First-principles data

compound, symmetry, theory, remark, result
CrAu5As, P4/mmm, PET-OMat-S (machine-learned potential), not the ground state, shear modulus (Hill average) 18.30 GPa; Young's modulus (Hill average) 51.89 GPa; elastic constant C11 127.4 GPa; elastic constant C12 90.26 GPa; elastic constant C13 98.31 GPa; elastic constant C33 119.0 GPa
tetragonal BaO2, -, r2SCAN, -, shear modulus (Hill average) 40.20 GPa; Young's modulus (Hill average) 102.8 GPa; elastic constant C11 138.1 GPa; elastic constant C12 69.95 GPa; elastic constant C13 35.49 GPa
SrSbS4, P-1, MACE-MPA-0 (machine-learned potential), doubtful: it relaxed to a cell whose proportions differ from the given one's by over 8%, shear modulus (Hill average) 12.04 GPa; Young's modulus (Hill average) 31.07 GPa; Poisson's ratio (Hill average) 0.290; longitudinal speed of sound in a polycrystal 3.427 km/s; transverse speed of sound in a polycrystal 1.863 km/s; elastic Debye temperature 206.4 K
CoGaGe, P4/nmm, MACE-MPA-0 (machine-learned potential), -, shear modulus (Hill average) 59.58 GPa; Young's modulus (Hill average) 153.2 GPa; elastic constant C11 194.1 GPa; elastic constant C12 61.65 GPa; elastic constant C13 80.07 GPa; elastic constant C33 255.2 GPa
Sr3HfTiMnO9, P3m1, MACE-MPA-0 (machine-learned potential), -, shear modulus (Hill average) 90.80 GPa; Young's modulus (Hill average) 226.4 GPa; elastic constant C11 276.7 GPa; elastic constant C12 91.49 GPa; elastic constant C13 89.10 GPa; elastic constant C33 250.8 GPa
Sr2LaInTe4, P2/m, PBEsol, -, shear modulus (Hill average) 19.41 GPa; Young's modulus (Hill average) 49.38 GPa; Poisson's ratio (Hill average) 0.272; longitudinal speed of sound in a polycrystal 3.357 km/s; transverse speed of sound in a polycrystal 1.878 km/s; elastic Debye temperature 189.5 K
Mn5C3, I4/mcm, MACE-MPA-0 (machine-learned potential), doubtful: it relaxed to a cell whose proportions differ from the given one's by over 8%, shear modulus (Hill average) 93.59 GPa; Young's modulus (Hill average) 254.1 GPa; elastic constant C11 523.5 GPa; elastic constant C12 200.5 GPa; elastic constant C13 266.4 GPa; elastic constant C33 286.4 GPa
RhGa2, Fm-3m, PET-OMat-S (machine-learned potential), -, shear modulus (Hill average) 11.46 GPa; Young's modulus (Hill average) 33.20 GPa; elastic constant C11 120.4 GPa; elastic constant C12 101.6 GPa; elastic constant C44 13.10 GPa; Poisson's ratio (Hill average) 0.449
Nb7Mo, P4/mmm, GFN1-xTB (tight binding), -, shear modulus (Hill average) 41.99 GPa; Young's modulus (Hill average) 111.9 GPa; elastic constant C11 156.5 GPa; elastic constant C12 91.16 GPa; elastic constant C13 87.96 GPa; elastic constant C33 153.8 GPa
Nb3SiC, Cmcm, PET-MAD-S 1.6 (machine-learned potential), -, shear modulus (Hill average) 121.2 GPa; Young's modulus (Hill average) 304.5 GPa; Poisson's ratio (Hill average) 0.256; longitudinal speed of sound in a polycrystal 7.086 km/s; transverse speed of sound in a polycrystal 4.058 km/s; elastic Debye temperature 551.9 K
As2Sb2Te3, R-3m, r2SCAN+rVV10, -, shear modulus (Hill average) 26.48 GPa; Young's modulus (Hill average) 65.72 GPa; elastic constant C11 92.01 GPa; elastic constant C12 30.61 GPa; elastic constant C13 27.36 GPa; elastic constant C33 47.14 GPa
ScCuZnAl, F-43m, MACE-MPA-0 (machine-learned potential), -, shear modulus (Hill average) 45.85 GPa; Young's modulus (Hill average) 118.1 GPa; elastic constant C11 131.7 GPa; elastic constant C12 73.57 GPa; elastic constant C44 62.26 GPa; Poisson's ratio (Hill average) 0.288
ordered Cd0.2Hg0.8S, I-4, Stillinger-Weber (force field), -, shear modulus (Hill average) 27.21 GPa; Young's modulus (Hill average) 71.89 GPa; elastic constant C11 98.81 GPa; elastic constant C12 48.93 GPa; elastic constant C13 53.10 GPa; elastic constant C33 94.74 GPa
Ti2Sn3S6Se4, P3m1, PET-OMat-S+D3(BJ) (machine-learned potential), -, shear modulus (Hill average) 21.29 GPa; Young's modulus (Hill average) 53.85 GPa; elastic constant C11 117.1 GPa; elastic constant C12 35.87 GPa; elastic constant C13 16.38 GPa; elastic constant C33 35.83 GPa
MoMn3B4, Pm, PET-OMat-S (machine-learned potential), -, shear modulus (Hill average) 159.4 GPa; Young's modulus (Hill average) 392.9 GPa; Poisson's ratio (Hill average) 0.233; longitudinal speed of sound in a polycrystal 8.071 km/s; transverse speed of sound in a polycrystal 4.764 km/s; elastic Debye temperature 755.9 K
Nb2Mo5Co, Pmmm, PET-OMat-S (machine-learned potential), -, shear modulus (Hill average) 82.56 GPa; Young's modulus (Hill average) 219.6 GPa; Poisson's ratio (Hill average) 0.330; longitudinal speed of sound in a polycrystal 5.846 km/s; transverse speed of sound in a polycrystal 2.945 km/s; elastic Debye temperature 391.8 K